DFT results

| Crystal | Symmetry | Theory | Remark | Hole eff. mass (directional harmonic avg.) [m₀] |
|---|---|---|---|---|
| Li3AgAu2At6 | #157 | DFT-PBEsol | doubtful: the gap is so narrow that the bands may be inverted | 0.112 |